DFT results

formula  symmetry  theory  result
Fe3Co4  I4/mmm  PBEsol  second-order elastic constant C13 179.3 GPa; second-order elastic constant C33 311.2 GPa; second-order elastic constant C44 151.9 GPa; maximum atom-resolved spin moment 2.730 μ_B; Poisson's ratio (Voigt–Reuss–Hill average) 0.288; polycrystalline longitudinal sound velocity 6.502 km/s
tetragonal TiPdAu  I4mm, No. 107  PBEsol  second-order elastic constant C13 140.0 GPa; second-order elastic constant C33 305.9 GPa; second-order elastic constant C44 79.26 GPa; Poisson's ratio (Voigt–Reuss–Hill average) 0.373
tetragonal Ti₂MoAu  P4/mmm, No. 123  PBEsol  second-order elastic constant C13 125.0 GPa; second-order elastic constant C33 253.1 GPa; second-order elastic constant C44 34.86 GPa; Poisson's ratio (Voigt–Reuss–Hill average) 0.374; polycrystalline longitudinal sound velocity 4.834 km/s; speed of sound (shear waves, polycrystal) 2.171 km/s
rhombohedral Sr₂SeBr₂  R-3m, No. 166  rVV10  second-order elastic constant C13 13.89 GPa; second-order elastic constant C33 26.43 GPa; second-order elastic constant C44 9.40 GPa; Poisson's ratio (Voigt–Reuss–Hill average) 0.280
rhombohedral ordered Mg₀.₂₅Cd₀.₂₅Zn₀.₅Te  R3m, No. 160  PBEsol  second-order elastic constant C13 28.20 GPa; second-order elastic constant C33 78.13 GPa; second-order elastic constant C44 14.32 GPa; Poisson's ratio (Voigt–Reuss–Hill average) 0.327; polycrystalline longitudinal sound velocity 3.543 km/s; speed of sound (shear waves, polycrystal) 1.797 km/s
tetragonal Cr₅Ir  P4/mmm, No. 123  PBEsol  second-order elastic constant C13 206.1 GPa; second-order elastic constant C33 420.6 GPa; second-order elastic constant C44 129.5 GPa; maximum atom-resolved spin moment 0.263 μ_B; Poisson's ratio (Voigt–Reuss–Hill average) 0.296; polycrystalline longitudinal sound velocity 6.488 km/s
BeCdSSe  P3m1  PBEsol  second-order elastic constant C13 42.44 GPa; second-order elastic constant C33 161.2 GPa; second-order elastic constant C44 23.48 GPa; Poisson's ratio (Voigt–Reuss–Hill average) 0.321; polycrystalline longitudinal sound velocity 4.531 km/s; speed of sound (shear waves, polycrystal) 2.325 km/s
Fe13Co3  P4/mmm  PBEsol  second-order elastic constant C13 157.1 GPa; second-order elastic constant C33 302.4 GPa; second-order elastic constant C44 132.9 GPa; maximum atom-resolved spin moment 2.493 μ_B; Poisson's ratio (Voigt–Reuss–Hill average) 0.283; polycrystalline longitudinal sound velocity 6.358 km/s